1. a-InZnO (In:Zn = 2:1), In atom (bonded to 6 O; 3.57 Å from the defect) at an O vacancy (charge +2; the missing O was bonded to 2 In and 1 Zn; nearest metals Zn at 1.5 Å, In at 2.1 Å, Zn at 2.7 Å, In at 2.9 Å and Zn at 3.1 Å): DFT (r2SCAN) (remark: such values missed their lab check, which had only other elements; a learned potential made the glass) ¹¹⁵In NQCC (C_Q) -149 MHz, asymmetry ηQ of the quadrupole coupling tensor 0.84
2. aqueous reaction Si(NH2)2(OH)-NH2 + HF + HCl (Si–N cleavage, silicon nitride cluster model), associative mechanism, 3 additional explicit waters, preformed etchant complex at 1 mol/L: ωB97M-V/C-PCM//B3LYP-D4 (remark: this method missed its lab check) ΔG(INT3, adduct) vs. separated reactants at 25 °C -101.8 kJ/mol, G_rel (TS4, Si-F formation, 25 °C, zero at separated reactants) -79.0 kJ/mol, ΔG(INT4) vs. separated reactants (adduct, 25 °C) -165.4 kJ/mol, G_rel of the 5th TS (Si-N bond scission, T = 25 °C, referenced to separated reactants) -139.7 kJ/mol, Gibbs free energy of the product complex relative to the separated reactants at 25 °C -179.2 kJ/mol
3. gaseous TaF(OH), name: fluoro(hydroxo)tantalum: binary-encounter-Bethe (BEB) theory on Hartree-Fock orbitals with an ωB97M-V threshold (remark: not checked against measurements; a ground state's spin is unsure) total electron-impact ionization cross section at 8 eV 0.0767 Å², total electron-impact ionization cross section at 10 eV 0.717 Å², total electron-impact ionization cross section at 12 eV 1.38 Å²
4. monoclinic Hf0.5Zr0.5O2, space group P21/c, doped with aluminum (6.25% of cation sites) and containing 1.56% compensating oxygen vacancies, coherent with the (001) plane of the polar phase at +1% biaxial strain, in its own most stable orientation, one SQS supercell (Hf15Zr15Al2O63): HSE06 on r2SCAN+rVV10 geometries (remark: not checked against measurements) HOMO energy relative to the polar Pca2_1 film, anion-aligned 0.13 eV, CBO with respect to the polar Pca21 film, aligned at the anions 0.44 eV
5. a-GaZnO (Ga:Zn = 1:2), O atom (bonded to 2 Ga and 1 Zn; 3.81 Å from the defect) at an O vacancy (charge +2; the missing O was bonded to 1 Ga and 2 Zn; nearest metals Zn at 2.1 Å, Zn at 2.1 Å, Ga at 2.5 Å, Zn at 2.9 Å and Zn at 3.3 Å): LAK on r2SCAN geometries (remark: such values missed their lab check; a learned potential made the glass; includes a lasting rearrangement of the glass) C_Q(¹⁷O) 5.12 MHz
6. reaction Al(acac)I* → Al(acac)* + I* on Al/Cu-terminated η2-CuAl(001) (axes b < c < a), acac: acetylacetonate: RPBE//rev-vdW-DF2 (remark: this method puts whole depositions too far uphill) ΔEr (each adsorbed species calculated separately) 0.53 eV
7. clean Si0.5Ge0.5(100) p(2×2) with asymmetric dimers, etch step (*Ge)(*GeCl)(*Si)SiCl → (*Ge)(*Si)SiCl2 + *Ge (Cl moving from its neighbour; once the site has reacted with 1 Cl2), simulation box with 1.22 nm² in-plane area: transition-state theory on rev-vdW-DF2//r2SCAN+rVV10 (remark: r2SCAN+rVV10 missed its lab check on barriers; one random arrangement of the alloy) log10(k/s⁻¹) for barrier crossing at 25 °C -4.7, log10(k/s⁻¹) for barrier crossing at 250 °C 2.9, log10(k/s⁻¹) for barrier crossing at 600 °C 6.9
8. β-Si3N4(0001) terminated by 6.0 NH2 and 6.0 NH per nm², dosed with 5.3 HCl per nm², one impact of a neutral 50 eV Ar atom, θ = 0°, aim point 0.1 Å from the topmost Si atom, impact parameters 1.22 Å to H at 4.1 Å above the top and 0.33 Å to H at 3.1 Å above the top, T = 0 K, at peak force on the projectile: DFT (r2SCAN) (remark: not checked against measurements; one trajectory, not a mean) system potential energy measured from that of the unperturbed target and the free projectile 10.21 eV
9. zincite (ZnO), Sn_{Zn}–Cu_{Zn} complex, charge +2, spin 1/2, about C1 symmetry, nucleus: O with 1 Cu at 1.89 Å and 3 Zn at 1.95 to 2.01 Å, 1.89 Å from the atom with the most spin: r2SCAN on HSE06 geometries (remark: in a test radical the isotropic part was over 25% off the all-electron value) ¹⁷O hyperfine coupling (Axx + Ayy + Azz)/3 -22.7 MHz, A_dip(¹⁷O) (A∥ = A_iso + 2A_dip) -15.3 MHz
10. cubic C1 Zr1 in No. 225, Ta_{i} defect: PBEsol on r2SCAN geometries (remark: not checked against measurements) solution energy of Ta relative to bulk Ta 8.65 eV
11. gaseous AlCl2Br, name: bromodichloroaluminium: binary-encounter-Bethe (BEB) theory on G0W0 levels//ωB97X-D3(BJ) (remark: not checked against measurements) total electron-impact ionization cross section at 12 eV 0.0993 Å², total electron-impact ionization cross section at 15 eV 1.85 Å², total electron-impact ionization cross section at 20 eV 5.37 Å², total electron-impact ionization cross section at 30 eV 9.74 Å², total electron-impact ionization cross section at 50 eV 12.9 Å², total electron-impact ionization cross section at 70 eV 13.2 Å²
12. H2 adsorbed on Cl-precovered (9.5 nm⁻²) Si-terminated NiSi2(111), slab area 1.15 × 10⁻¹⁴ cm² per cell: rev-vdW-DF2 (remark: this method missed its lab check on clean surfaces; the surface itself rearranges) surface binding energy of the adsorbate, Eb (negative if bound) -0.05 eV, adsorption energy relative to that on the clean surface (positive = destabilized) 0.00 eV
13. a-InZnO (In:Zn = 1:1), Zn atom (bonded to 4 O; 2.54 Å from the defect) at an O vacancy with one H 2.0 Å away (charge -1; as H on metal; the missing O was bonded to 1 In and 3 Zn; the metals nearest to the vacant site are In at 1.6 Å, Zn at 1.9 Å, Zn at 2.1 Å, Zn at 2.6 Å and Zn at 3.3 Å): LAK on r2SCAN geometries (remark: such values missed their lab check; a learned potential made the glass; it may ionize in a larger cell; metals trap two of the electrons, and in HSE06 such forms are almost never as stable as charge +1) ⁶⁷Zn quadrupolar coupling constant C_Q 22.7 MHz
14. amorphous Ga2O3, Ga atom (bonded to 4 O; 2.85 Å from the defect) at an O vacancy holding one H (charge +1; as H on metal; the missing O was bonded to 3 Ga; nearest metals Ga at 1.7 Å, Ga at 1.9 Å, Ga at 2.8 Å, Ga at 2.9 Å and Ga at 3.2 Å): LAK on r2SCAN geometries (remark: such values missed their lab check; a learned potential made the glass) C_Q (e²qQ/h) of ⁷¹Ga 35.6 MHz
15. a-GaZnO (Ga:Zn = 2:1), O atom (bonded to 3 Ga; 2.84 Å from the defect) at an O vacancy holding one H (charge -1; as H on metal; the missing O was bonded to 2 Ga and 1 Zn; nearest metals Ga at 1.4 Å, Zn at 1.8 Å, Ga at 2.2 Å, Ga at 3.1 Å and Ga at 3.2 Å): DFT (r2SCAN) (remark: not checked against measurements; a learned potential made the glass; metals trap two of the electrons; without the cell's charged background, about 0.2 eV higher per unit of positive charge; with the core hole its sign may differ) ΔEB(O 1s, initial state) with respect to the pristine-film O average 0.78 eV, initial-state chemical shift of the O 1s XPS binding energy from the same atom's defect-free value 0.06 eV
16. hexagonal N1 Nb1 in No. 187, Ga_{Nb} defect, chemical potentials bounded by the elemental phases or spontaneous vacancy formation, competing compounds not considered: PBEsol on r2SCAN geometries (remark: not checked against measurements) solution energy of Ga under Nb-rich conditions, relative to bulk Ga 4.01 eV, solution energy of Ga under N-rich conditions, relative to bulk Ga 1.35 eV